First-principles data

r²SCAN+rVV10 run on (OH + H)/Ge(100)-(2×1) (one pair per dimer, all OH on one side of the row), Al atom (in AlCl2; bonded to 2 Cl, and to 2 O of the surface) of the adsorbed product of the step O-H* + AlCl3 → O-AlCl2* + HCl, adsorbed at an areal density of 0.78/nm² (remark: the product may have lower forms) finished: smallest bonded Al–Cl distance = 2.11 Å, largest bonded Al–Cl distance = 2.13 Å, length of the shortest bond from aluminum to surface oxygen = 1.72 Å, maximum Al–O bond distance to the substrate = 1.87 Å, height above the topmost non-hydrogen atom of the adsorbate-free surface = 0.8 Å